First-principles data

With DFT (r2SCAN), we obtain for Nb migration by the vacancy mechanism in Ni3Si (space group Pm-3m) (on Ni's site, paired with a vacancy of Ni, rich limits set by the pure elements or spontaneous vacancies, ignoring other compounds) (remark: this method missed its lab check; an upper bound; diffusion in real samples may be far faster) an activation energy of diffusion with equilibrium vacancies (Ni-rich) of 2.28 eV and an activation energy of diffusion with equilibrium vacancies (Si-rich) of 1.70 eV.
Calculations on Ag migration by the vacancy mechanism in NiSi2 (space group Fm-3m) (on Si's site, paired with a vacancy of Si, rich limits set by the pure elements or spontaneous vacancies, ignoring other compounds) with DFT (r2SCAN) (remark: this method missed its lab check; an upper bound; diffusion in real samples may be far faster) yield an activation energy of diffusion with equilibrium vacancies (Ni-rich) of 1.52 eV and an activation energy of diffusion with equilibrium vacancies (Si-rich) of 1.69 eV.
Calculations on vacancy-mediated Sn diffusion in niobium disilicide (space group No. 180) (substitutional on the Si site, paired with a Si vacancy, chemical potentials limited by the elemental phases or spontaneous vacancy formation, competing compounds neglected) with RPBE on r2SCAN geometries (remark: the same calculation in r2SCAN missed its lab check; diffusion in real samples may be far faster) yield an activation energy of diffusion with equilibrium vacancies (Nb-rich) of 2.04 eV and an activation energy of diffusion with equilibrium vacancies (Si-rich) of 2.83 eV.
With RPBE on r2SCAN geometries, we obtain for vacancy-mediated Os diffusion in ruthenium monosilicide (space group No. 221) (from Os_Si plus V_Si, ground-state pair has Os moved to the Ru sublattice, rich-limit chemical potentials from the elements or vanishing vacancy formation energy, competing compounds neglected) (remark: the same calculation in r2SCAN missed its lab check; may not be converged with the cell's size; diffusion in real samples may be far faster) an activation energy of diffusion with equilibrium vacancies (Ru-rich) of 1.19 eV and an activation energy of diffusion with equilibrium vacancies (Si-rich) of 1.66 eV.
Calculations on vacancy-mediated Ca diffusion in ditantalum carbide (space group No. 164) (substitutional on the Ta site, paired with a Ta vacancy, chemical potentials limited by the elemental phases or spontaneous vacancy formation, competing compounds neglected) with PBEsol on r2SCAN geometries (remark: the same calculation in r2SCAN missed its lab check; diffusion in real samples may be far faster) yield an activation energy of diffusion with equilibrium vacancies (Ta-rich) of 8.46 eV and an activation energy of diffusion with equilibrium vacancies (C-rich) of 7.46 eV.
Calculations on vacancy-mediated Ta diffusion in dipalladium silicide (space group No. 189) (substitutional on the Pd site, paired with a Pd vacancy, chemical potentials limited by the elemental phases or spontaneous vacancy formation, competing compounds neglected) with DFT (r2SCAN) (remark: this method missed its lab check; diffusion in real samples may be far faster) yield an activation energy of diffusion with equilibrium vacancies (Pd-rich) of 3.12 eV and an activation energy of diffusion with equilibrium vacancies (Si-rich) of 2.09 eV.
Calculations on vacancy-mediated K diffusion in tantalum(IV) carbide (space group No. 225) (substitutional on the Ta site, paired with a Ta vacancy, chemical potentials limited by the elemental phases or spontaneous vacancy formation, competing compounds neglected) with DFT (r2SCAN) (remark: this method missed its lab check; diffusion in real samples may be far faster) yield an activation energy of diffusion with equilibrium vacancies (Ta-rich) of 7.98 eV and an activation energy of diffusion with equilibrium vacancies (C-rich) of 7.35 eV.
With optB86b-vdW on r2SCAN geometries, we obtain for V migration by the vacancy mechanism in Ti5Si3 (space group P63/mcm) (on Ti's site, paired with a vacancy of Ti, rich limits set by the pure elements or spontaneous vacancies, ignoring other compounds) (remark: the same calculation in r2SCAN missed its lab check; diffusion in real samples may be far faster) an activation energy of diffusion with equilibrium vacancies (Ti-rich) of 5.82 eV and an activation energy of diffusion with equilibrium vacancies (Si-rich) of 4.58 eV.
Calculations on Zr migration by the vacancy mechanism in ZrSi2 (space group Cmcm) (self-diffusion, axes c < a < b, rich limits set by the pure elements or spontaneous vacancies, ignoring other compounds) with RPBE on r2SCAN geometries (remark: the same calculation in r2SCAN missed its lab check; a lower path may be missing; diffusion in real samples may be far faster) yield an activation energy of diffusion with equilibrium vacancies (Zr-rich) of 8.09 eV and an activation energy of diffusion with equilibrium vacancies (Si-rich) of 6.43 eV.
With DFT (r2SCAN), we obtain for vacancy-mediated Fe diffusion in Al3Ru2 (space group No. 139) (substitutional on the Ru site, paired with a Ru vacancy, chemical potentials limited by the elemental phases or spontaneous vacancy formation, competing compounds neglected) (remark: this method missed its lab check; an upper bound; diffusion in real samples may be far faster) an activation energy of diffusion with equilibrium vacancies (Ru-rich) of 5.74 eV and an activation energy of diffusion with equilibrium vacancies (Al-rich) of 3.83 eV.
With optB86b-vdW on r2SCAN geometries, we obtain for vacancy-mediated Be diffusion in molybdenum mononitride (space group No. 62) (Mo-site substitution plus Mo vacancy, b < c < a cell convention, element-rich limits at the elemental phases or spontaneous vacancy onset, ignoring other compounds) (remark: the same calculation in r2SCAN missed its lab check; the perfect host can distort, which makes this less sure; a structure wasn't relaxed in its final electronic state; diffusion in real samples may be far faster) an activation energy of diffusion with equilibrium vacancies (Mo-rich) of 3.15 eV and an activation energy of diffusion with equilibrium vacancies (N-rich) of 2.08 eV.
Calculations on vacancy-mediated Sn diffusion in AlOs (space group No. 221) (substitutional on the Os site, paired with an Os vacancy, chemical potentials limited by the elemental phases or spontaneous vacancy formation, competing compounds neglected) with optB86b-vdW on r2SCAN geometries (remark: the same calculation in r2SCAN missed its lab check; an upper bound; diffusion in real samples may be far faster) yield an activation energy of diffusion with equilibrium vacancies (Os-rich) of 4.13 eV and an activation energy of diffusion with equilibrium vacancies (Al-rich) of 3.39 eV.
With DFT (r2SCAN), we obtain for vacancy-mediated W diffusion in Al3Ni2 (space group No. 164) (substitutional on the Ni site, paired with a Ni vacancy, chemical potentials limited by the elemental phases or spontaneous vacancy formation, competing compounds neglected) (remark: this method missed its lab check; an upper bound; diffusion in real samples may be far faster) an activation energy of diffusion with equilibrium vacancies (Ni-rich) of 3.76 eV and an activation energy of diffusion with equilibrium vacancies (Al-rich) of 2.16 eV.
With optB86b-vdW on r2SCAN geometries, we obtain for Ir migration by the vacancy mechanism in ScAl (space group Pm-3m) (on Al's site, paired with a vacancy of Al, rich limits set by the pure elements or spontaneous vacancies, ignoring other compounds) (remark: the same calculation in r2SCAN missed its lab check; the whole cell distorts, so it may depend on the cell's size; an upper bound; diffusion in real samples may be far faster) an activation energy of diffusion with equilibrium vacancies (Sc-rich) of 2.82 eV and an activation energy of diffusion with equilibrium vacancies (Al-rich) of 3.77 eV.
With optB86b-vdW on r2SCAN geometries, we obtain for Sc migration by the vacancy mechanism in HfN (space group Fm-3m) (on Hf's site, paired with a vacancy of Hf, rich limits set by the pure elements or spontaneous vacancies, ignoring other compounds) (remark: the same calculation in r2SCAN missed its lab check; diffusion in real samples may be far faster) an activation energy of diffusion with equilibrium vacancies (Hf-rich) of 6.36 eV and an activation energy of diffusion with equilibrium vacancies (N-rich) of 4.70 eV.
With RPBE on r2SCAN geometries, we obtain for vacancy-mediated Pd diffusion in tungsten silicide (space group No. 139) (substitutional on the W site, paired with a W vacancy, chemical potentials limited by the elemental phases or spontaneous vacancy formation, competing compounds neglected) (remark: the same calculation in r2SCAN missed its lab check; may not be converged with the cell's size; an upper bound; diffusion in real samples may be far faster) an activation energy of diffusion with equilibrium vacancies (W-rich) of 8.88 eV and an activation energy of diffusion with equilibrium vacancies (Si-rich) of 7.97 eV.